{"formula": "ZnK2Cs2As2", "sg": "R-3m, No. 166", "xc": "GGA-PBEsol", "formation energy from the elements [eV atom⁻¹]": -0.4}
{"formula": "FeTe", "sg": "P6_3/mmc, No. 194", "xc": "MS-PBEl", "density of states N(E) averaged over approximately EF ± 0.2 eV [states/eV per atom]": 0.864, "Fermi velocity averaged over the Fermi surface [10⁵ m/s]": 3.113, "spin polarization around the Fermi energy [%]": -21.09, "highest spin moment of any atom [μ_B]": 1.747, "observed": "FeTe (P4/nmm): ordered moment = 2 μB (for Fe, approximate, slightly off-stoichiometric)"}
{"formula": "BeSe2", "sg": "Pa-3", "xc": "HSE", "computed lowest direct band-gap energy E_dir [eV]": 1.667}
{"formula": "Al2CO", "sg": "P-4m2, No. 115", "case": "(001) in-plane biaxial strain of +1%", "xc": "GGA-PBEsol", "cell volume per atom [A^3/atom]": 11}
{"formula": "IrRuSc2", "sg": "P4/mmm, No. 123", "xc": "GGA-PBEsol", "ρ(300 K) [μΩ cm]": 4}
{"formula": "ZrGe5Ta2C2", "sg": "I4/mmm, No. 139", "xc": "GGA-PBEsol", "computed energy band gap [eV]": 0.0}
{"formula": "Ga5N3P2", "sg": "R3m, No. 160", "xc": "HSE", "density of states N(E) averaged over approximately EF ± 0.2 eV [states/eV per atom]": 0.033}
{"formula": "LaIrCu", "sg": "Imma", "xc": "r2SCAN+rVV10", "cell volume per atom [A^3/atom]": 18}
{"formula": "SnZnAs2", "sg": "R3m, No. 160", "xc": "PET-OMat-S (machine-learned potential)", "formation energy from the elements [eV atom⁻¹]": -0.2, "observed": "SnZnAs2 (I-42d): formation enthalpy = -58.6 kJ/mol, or -0.152 eV/atom"}
{"formula": "CuRh2ScB", "sg": "P4/mmm, No. 123", "xc": "r²SCAN", "cell volume per atom [A^3/atom]": 13}
{"formula": "Ga3AlSb4", "sg": "P-43m, No. 215", "xc": "PET-OMat-S (machine-learned potential)", "formation energy from the elements [eV atom⁻¹]": -0.1}
{"formula": "Ga3AlAs2Bi2", "sg": "Cmm2, No. 35", "case": "fixed Ga3AlAs2Sb2 cell", "xc": "GGA-PBEsol", "computed energy band gap [eV]": 0.0}